First-principles data

Calculations on one impact of a neutral 4 eV Xe atom on clean Pt(111) surface (45° off-normal incidence, aimed along a line 0.44 Å from one top-layer Pt atom and 1.89 Å from another, substrate temperature 0 K, depths relative to the highest substrate atom, negative above it) with r²SCAN molecular dynamics (remark: one trajectory, not a mean) yield a distance from the projectile to its nearest atom (at 167.4 fs) of 2.41 Å, a distance from the projectile to its nearest atom (at 173.4 fs) of 2.41 Å, a distance from the projectile to its nearest atom (at 245.4 fs) of 3.17 Å, a distance from the projectile to its nearest atom (at 281.4 fs) of 3.63 Å, a distance from the projectile to its nearest atom (at 317.4 fs) of 4.08 Å and a distance from the projectile to its nearest atom (at 389.4 fs) of 4.82 Å.